## LiRhSn4 in I4/mcm, structure optimized with r2SCAN
PBEsol + Boltzmann transport with a constant relaxation time results
remark: the same calculation in r2SCAN missed its lab check on Hall coefficients for a constant mean free path; a component's sign depends on the scattering that is assumed; may not be converged; so anisotropic that a polycrystal's value can lie far from the mean
low-field Hall coefficient R_0 for H ∥ a at T = 295 K: -0.858 ×10⁻¹⁰ m³/C
ordinary Hall coefficient R_0 in the low-field limit (T = 295 K, H ∥ c, negative for electrons): -1.86 ×10⁻¹⁰ m³/C
ordinary Hall coefficient R_0 in the weak-field limit at 295 K, averaged over directions (negative for electron-like carriers): -1.19 ×10⁻¹⁰ m³/C

## L12 NbRu3, structure optimized with r2SCAN
LAK + Boltzmann transport with a constant relaxation time results
remark: the same calculation in r2SCAN missed its lab check on Hall coefficients for a constant mean free path
ordinary Hall coefficient R_0 in the weak-field limit at 295 K (negative for electron-like carriers): 1.41 ×10⁻¹⁰ m³/C

## orthorhombic Ni3Sb, relaxed using the r2SCAN functional, a the shortest axis and b the longest
r²SCAN with spin–orbit coupling + Boltzmann transport with a constant mean free path results
remark: the same calculation in r2SCAN missed its lab check
low-field Hall coefficient R_0 for H ∥ a at T = 295 K: 0.832 ×10⁻¹⁰ m³/C
ordinary low-field Hall coefficient R_H for B ∥ b at 295 K (negative for electrons): -0.595 ×10⁻¹⁰ m³/C
ordinary Hall coefficient R_0 in the low-field limit (T = 295 K, H ∥ c, negative for electrons): 0.186 ×10⁻¹⁰ m³/C
ordinary Hall coefficient R_0 in the weak-field limit at 295 K, averaged over directions (negative for electron-like carriers): 0.141 ×10⁻¹⁰ m³/C

## NbReSi in P-62m, structure optimized with r2SCAN
r²SCAN with spin–orbit coupling + Boltzmann transport with a constant mean free path results
remark: the same calculation in r2SCAN missed its lab check; so anisotropic that a polycrystal's value can lie far from the mean
low-field Hall coefficient R_0 for H ∥ a at T = 295 K: -1.19 ×10⁻¹⁰ m³/C
ordinary Hall coefficient R_0 in the low-field limit (T = 295 K, H ∥ c, negative for electrons): -2.30 ×10⁻¹⁰ m³/C
ordinary Hall coefficient R_0 in the weak-field limit at 295 K, averaged over directions (negative for electron-like carriers): -1.56 ×10⁻¹⁰ m³/C

## Zr2Ga in I4/mcm, r2SCAN structure
PBEsol + Boltzmann transport with a constant relaxation time results
remark: the same calculation in r2SCAN missed its lab check on Hall coefficients for a constant mean free path
low-field Hall coefficient R_0 for H ∥ a at T = 295 K: 1.21 ×10⁻¹⁰ m³/C
ordinary Hall coefficient R_0 in the low-field limit (T = 295 K, H ∥ c, negative for electrons): 3.83 ×10⁻¹⁰ m³/C
ordinary Hall coefficient R_0 in the weak-field limit at 295 K, averaged over directions (negative for electron-like carriers): 2.08 ×10⁻¹⁰ m³/C

## Sr3In11 in Immm, crystal structure from r²SCAN, cell edges a, b, c in order of increasing length
r²SCAN + Boltzmann transport with a constant relaxation time results
remark: this method missed its lab check on Hall coefficients for a constant mean free path; a component's sign depends on the scattering that is assumed
low-field Hall coefficient R_0 for H ∥ a at T = 295 K: 5.09 ×10⁻¹⁰ m³/C
ordinary low-field Hall coefficient R_H for B ∥ b at 295 K (negative for electrons): 6.25 ×10⁻¹⁰ m³/C
ordinary Hall coefficient R_0 in the low-field limit (T = 295 K, H ∥ c, negative for electrons): 1.84 ×10⁻¹⁰ m³/C
ordinary Hall coefficient R_0 in the weak-field limit at 295 K, averaged over directions (negative for electron-like carriers): 4.39 ×10⁻¹⁰ m³/C

## pyrite-type NiAs2 in Pa-3, structure optimized with r2SCAN
HSE06 + Boltzmann transport with a constant relaxation time results
remark: the same calculation in r2SCAN missed its lab check on Hall coefficients for a constant mean free path
ordinary Hall coefficient R_0 in the weak-field limit at 295 K (negative for electron-like carriers): 22.1 ×10⁻¹⁰ m³/C

## HfV2H4 in I41/a, structure optimized with r2SCAN
r²SCAN + Boltzmann transport with a constant mean free path results
remark: this method missed its lab check; the bands' parts of the mean Hall coefficient nearly cancel, so unequal scattering could change even its sign
low-field Hall coefficient R_0 for H ∥ a at T = 295 K: 1.22 ×10⁻¹⁰ m³/C
ordinary Hall coefficient R_0 in the low-field limit (T = 295 K, H ∥ c, negative for electrons): -3.36 ×10⁻¹⁰ m³/C
ordinary Hall coefficient R_0 in the weak-field limit at 295 K, averaged over directions (negative for electron-like carriers): -0.308 ×10⁻¹⁰ m³/C

## W2NiP3 in C2/m, r2SCAN-relaxed structure, b < c < a
LAK + Boltzmann transport with a constant relaxation time results
remark: the same calculation in r2SCAN missed its lab check on Hall coefficients for a constant mean free path
ordinary Hall coefficient R_0 in the weak-field limit at 295 K, averaged over directions (negative for electron-like carriers): 1.12 ×10⁻¹⁰ m³/C

## Hf9Ni11 in I4/m, structure optimized with r2SCAN
LAK + Boltzmann transport with a constant mean free path results
remark: the same calculation in r2SCAN missed its lab check
low-field Hall coefficient R_0 for H ∥ a at T = 295 K: 0.600 ×10⁻¹⁰ m³/C
ordinary Hall coefficient R_0 in the low-field limit (T = 295 K, H ∥ c, negative for electrons): 8.67 ×10⁻¹⁰ m³/C
ordinary Hall coefficient R_0 in the weak-field limit at 295 K, averaged over directions (negative for electron-like carriers): 3.29 ×10⁻¹⁰ m³/C

## MgZn2-type ZrRe2, structure optimized with r2SCAN
LAK + Boltzmann transport with a constant mean free path results
remark: the same calculation in r2SCAN missed its lab check
low-field Hall coefficient R_0 for H ∥ a at T = 295 K: -0.758 ×10⁻¹⁰ m³/C
ordinary Hall coefficient R_0 in the low-field limit (T = 295 K, H ∥ c, negative for electrons): 3.27 ×10⁻¹⁰ m³/C
ordinary Hall coefficient R_0 in the weak-field limit at 295 K, averaged over directions (negative for electron-like carriers): 0.586 ×10⁻¹⁰ m³/C

## Lu4Ru7Ge6 in Im-3m, structure optimized with r2SCAN
PBEsol + Boltzmann transport with a constant mean free path results
remark: the same calculation in r2SCAN missed its lab check; the mean Hall coefficient's sign depends on the scattering that is assumed
ordinary Hall coefficient R_0 in the weak-field limit at 295 K (negative for electron-like carriers): 1.30 ×10⁻¹⁰ m³/C

## tetragonal YC2 in I4/mmm, r2SCAN structure
HSE06 + Boltzmann transport with a constant relaxation time results
remark: the same calculation in r2SCAN missed its lab check on Hall coefficients for a constant mean free path
low-field Hall coefficient R_0 for H ∥ a at T = 295 K: -2.55 ×10⁻¹⁰ m³/C
ordinary Hall coefficient R_0 in the low-field limit (T = 295 K, H ∥ c, negative for electrons): -1.52 ×10⁻¹⁰ m³/C
ordinary Hall coefficient R_0 in the weak-field limit at 295 K, averaged over directions (negative for electron-like carriers): -2.21 ×10⁻¹⁰ m³/C

## δ-TiN
r²SCAN + Boltzmann transport with electron-phonon scattering results
remark: this method missed its lab check on Hall coefficients for a constant mean free path
ordinary Hall coefficient R_0 in the weak-field limit at 295 K (negative for electron-like carriers): -0.938 ×10⁻¹⁰ m³/C
phonon-limited Hall mobility μ_H at 295 K: 5.7 cm2/V·s

## Ir3Sn7 in Im-3m, structure optimized with r2SCAN
HSE06 + Boltzmann transport with a constant relaxation time results
remark: the same calculation in r2SCAN missed its lab check on Hall coefficients for a constant mean free path; its Fermi surface is small, so slight doping could change this greatly
ordinary Hall coefficient R_0 in the weak-field limit at 295 K (negative for electron-like carriers): 441 ×10⁻¹⁰ m³/C

## BaIr2In9 in P6/mmm, structure optimized with r2SCAN
PBEsol + Boltzmann transport with a constant mean free path results
remark: the same calculation in r2SCAN missed its lab check
low-field Hall coefficient R_0 for H ∥ a at T = 295 K: 14.1 ×10⁻¹⁰ m³/C
ordinary Hall coefficient R_0 in the low-field limit (T = 295 K, H ∥ c, negative for electrons): 2.80 ×10⁻¹⁰ m³/C
ordinary Hall coefficient R_0 in the weak-field limit at 295 K, averaged over directions (negative for electron-like carriers): 10.3 ×10⁻¹⁰ m³/C